- GeLi6S2Sb (#139): vdW-DF3-opt2 magnetization M 0.00 μ_B/atom
- As2NiS4 (#14): HSE06+D3 magnetization M 0.00 μ_B/atom
- CoSeTi (#160): r2SCAN (remark: the magnetic order is undecided) magnetization M 0.00 μ_B/atom
- CuIn3S4 (R3m): r2SCAN magnetization M 0.00 μ_B/atom
- monoclinic BaBiO3 (#12): r2SCAN magnetization M 0.00 μ_B/atom
- matlockite-type ClNdO: PBE0 (remark: 4f moments left out) magnetization M 0.00 μ_B/atom
- Rh2O3(II)-type Fe2O3: r2SCAN+U magnetization M 0.00 μ_B/atom; vs expt.: Fe2O3 (γ (maghemite), cubic): saturation moment per atom = 0.48 μB
- NiOs4Re5 (#51): r2SCAN magnetization M 0.00 μ_B/atom
- Mo7O24W (#1): r2SCAN+U magnetization M 0.00 μ_B/atom
- N3SiTi4 (#194): r2SCAN magnetization M 0.00 μ_B/atom
- Co2Se3Si3 (#148): r2SCAN+rVV10 magnetization M 0.00 μ_B/atom
- MoS4Tl2 (#62): r2SCAN+rVV10 magnetization M 0.00 μ_B/atom
- BeCu2SiTe4 (#82): r2SCANh magnetization M 0.00 μ_B/atom
- CaHfO3 (#161): HSE06 magnetization M 0.00 μ_B/atom
- Se5Te (#1): r2SCAN+rVV10 magnetization M 0.00 μ_B/atom
- MnRhTe2Zr2 (#115): r2SCAN+rVV10 magnetization M 0.00 μ_B/atom
- AgAu3Rb3 (#63): r2SCAN magnetization M 0.00 μ_B/atom
- BaLa4O13Si3 (#11): r2SCAN magnetization M 0.00 μ_B/atom
- AgNbO3 (R3c): HSE06 magnetization M 0.00 μ_B/atom
- C5Re2W4 (#160): r2SCAN magnetization M 0.00 μ_B/atom
- AgAsIn2S2 (#115): r2SCAN magnetization M 0.00 μ_B/atom
- CuRbSe (#187): r2SCAN+rVV10 magnetization M 0.00 μ_B/atom
- Au2CdCs2P2 (#12): r2SCANh magnetization M 0.00 μ_B/atom
- CrTe (#166): r2SCAN magnetization M 2.00 μ_B/atom; vs expt.: CrTe (B8_1 (NiAs type), P63/mmc): saturation moment per atom = 1.23 μB (given as 2S)
- O6TaTiV (#7): r2SCAN+U (remark: the magnetic order is undecided) magnetization M 0.22 μ_B/atom
- Al2F2O4Si (#136): r2SCAN magnetization M 0.00 μ_B/atom
- Sc2TlC (R-3m): r2SCAN magnetization M 0.00 μ_B/atom
- zinc blende HgSe: r2SCAN+D4 magnetization M 0.00 μ_B/atom
- Cu2MgTe2 (#164): HSE06+D3 magnetization M 0.00 μ_B/atom
- CaCu2Si2 (#139): r2SCAN+rVV10 magnetization M 0.00 μ_B/atom
- GaIn3S3Se (#11): r2SCAN+rVV10 magnetization M 0.00 μ_B/atom
- ScCo2B2 (I4/mmm): r2SCAN magnetization M 0.00 μ_B/atom